Relaxed structures from a DFT study of an ordered monolayer of the silanetriol C8H20O3Si (O-H* + R-Si(OH)3 → O-Si(OH)2R* + H2O, R = octyl) on hydroxylated monoclinic HfO2(001), with 7.6 bridging OH per nm²; 3.79 molecules per nm², 1 per cell

They can include metastable forms, forms that only their symmetry keeps from distorting, and reference structures, such as a clean host or a free molecule. Many lattices were held, and may come from another functional. Learned potentials proposed many of the starting structures, and made any amorphous part.

A slab (8 C, 22 H, 8 Hf, 20 O and 1 Si atoms), relaxed in rev-vdW-DF2 with the first 9 atoms held:
59
Lattice="5.0895 0 0 0 5.1842 0 0 0 42" pbc="T T F"
H 3.29 1.961 1
O 3.83 1.323 1.472
H 0.564 0.193 1.64
O 4.339 3.885 1.774
O 1.187 0.791 2.099
Hf 2.994 4.966 2.691
Hf 5.069 2.405 2.924
O 1.733 3.437 3.217
O 3.591 1.225 4.028
O 4.036 3.884 4.309
O 0.819 1.639 4.825
Hf 2.463 2.775 5.203
Hf 4.702 0.216 5.656
O 1.299 4.259 5.943
O 3.123 1.328 6.626
O 3.617 3.842 6.877
O 0.381 0.928 7.497
Hf 2.063 4.958 7.823
Hf 4.267 2.369 8.283
O 0.833 3.531 8.604
O 2.676 1.266 9.248
O 3.17 3.953 9.45
O 5.027 1.649 10.15
Hf 1.643 2.809 10.45
Hf 3.731 0.224 10.908
O 0.383 4.258 11.263
O 2.349 1.439 11.885
O 2.874 3.76 11.997
H 0.323 4.045 12.258
O 4.501 1.168 12.794
H 0.378 1.317 12.897
Si 3.367 2.5 13.048
O 4.723 3.47 13.646
H 4.415 4.338 13.977
H 1.666 0.212 14.28
H 1.448 2.8 14.512
C 2.399 2.254 14.63
C 2.079 0.826 15.105
H 3.007 0.308 15.422
H 2.945 2.778 15.436
H 0.179 1.4 15.946
H 0.247 4.058 16.072
C 1.09 0.863 16.278
C 0.691 4.693 16.861
H 1.523 1.493 17.081
H 1.594 4.151 17.204
H 3.918 0.238 17.687
H 3.826 2.906 17.745
C 4.789 4.824 18.02
C 4.299 3.484 18.565
H 0.165 0.223 18.839
H 0.076 2.879 18.896
H 2.332 1.688 19.446
H 2.445 4.229 19.394
C 3.307 3.62 19.723
C 2.816 2.272 20.247
H 3.783 4.189 20.543
H 3.654 1.666 20.631
H 2.085 2.392 21.063

A slab (8 C, 22 H, 8 Hf, 20 O and 1 Si atoms), relaxed in rev-vdW-DF2 with the first 9 atoms held:
59
Lattice="5.0895 0 0 0 5.1842 0 0 0 42" pbc="T T F"
H 3.29 1.961 1
O 3.83 1.323 1.472
H 0.564 0.193 1.64
O 4.339 3.885 1.774
O 1.187 0.791 2.099
Hf 2.994 4.966 2.691
Hf 5.069 2.405 2.924
O 1.733 3.437 3.217
O 3.591 1.225 4.028
O 4.037 3.885 4.312
O 0.814 1.647 4.834
Hf 2.461 2.777 5.204
Hf 4.704 0.215 5.658
O 1.307 4.269 5.944
O 3.128 1.333 6.61
O 3.622 3.848 6.889
O 0.366 0.899 7.524
Hf 2.067 4.961 7.84
Hf 4.265 2.376 8.267
O 0.879 3.481 8.601
O 2.715 1.274 9.206
O 3.187 3.959 9.485
O 4.995 1.686 10.18
Hf 1.618 2.795 10.496
Hf 3.839 0.177 10.871
O 0.477 4.311 11.246
H 1.401 0.363 11.625
O 2.107 1.091 11.708
O 3.003 3.548 12.019
O 4.406 1.355 12.875
H 0.368 4.064 12.934
Si 3.696 2.846 13.344
H 4.548 0.678 13.582
O 4.929 3.888 13.771
H 1.696 0.732 14.422
H 1.779 3.29 14.754
C 2.66 2.636 14.872
C 2.182 1.233 15.279
H 3.046 0.595 15.554
H 3.251 3.077 15.698
H 0.342 1.934 16.161
H 0.237 4.588 16.177
C 1.211 1.315 16.462
C 0.717 5.156 16.995
H 1.698 1.879 17.283
H 1.582 4.546 17.321
H 3.962 0.74 17.829
H 3.842 3.401 17.905
C 4.825 0.129 18.159
C 4.319 3.984 18.718
H 0.217 0.708 18.972
H 0.089 3.375 19.058
H 2.465 4.749 19.529
H 2.335 2.214 19.627
C 3.325 4.144 19.87
C 2.83 2.805 20.416
H 3.8 4.725 20.682
H 3.667 2.199 20.8
H 2.107 2.94 21.237

A slab (8 C, 22 H, 8 Hf, 20 O and 1 Si atoms), relaxed in rev-vdW-DF2 with the first 9 atoms held:
59
Lattice="5.0895 0 0 0 5.1842 0 0 0 42" pbc="T T F"
H 3.29 1.961 1
O 3.83 1.323 1.472
H 0.564 0.193 1.64
O 4.339 3.885 1.774
O 1.187 0.791 2.099
Hf 2.994 4.966 2.691
Hf 5.069 2.405 2.924
O 1.733 3.437 3.217
O 3.591 1.225 4.028
O 4.035 3.886 4.314
O 0.816 1.642 4.834
Hf 2.462 2.774 5.205
Hf 4.699 0.217 5.659
O 1.298 4.259 5.954
O 3.129 1.333 6.606
O 3.622 3.85 6.89
O 0.366 0.908 7.529
Hf 2.058 4.956 7.834
Hf 4.284 2.393 8.277
O 0.869 3.506 8.636
O 2.709 1.288 9.191
O 3.176 3.953 9.475
O 4.997 1.739 10.217
Hf 1.647 2.765 10.554
Hf 3.77 0.203 10.818
O 0.511 4.429 11.308
H 1.159 5.134 11.632
O 2.288 1.19 11.706
O 2.978 3.769 12.027
O 4.76 2.118 13.129
H 2.181 1.445 13.442
Si 3.483 3.131 13.479
H 0.511 2.27 13.635
H 4.439 0.07 14.107
O 2.25 2.188 14.104
C 3.928 4.462 14.686
H 2.993 4.937 15.043
H 0.592 3.484 15.564
H 0.757 0.797 15.836
C 4.815 4.09 15.889
C 0.242 0.167 16.588
H 4.252 3.457 16.601
H 4.471 0.768 16.942
H 2.027 4.438 17.413
H 2.316 1.745 17.451
C 1.206 5.104 17.747
C 1.793 1.227 18.28
H 0.967 1.902 18.577
H 0.69 4.562 18.565
H 3.836 2.896 19.093
H 3.585 0.39 19.169
C 2.754 1.064 19.457
C 3.324 2.398 19.939
H 2.489 3.068 20.219
H 2.235 0.559 20.296
H 0.053 1.611 20.854
C 4.29 2.26 21.114
H 4.694 3.237 21.424
H 3.788 1.812 21.988
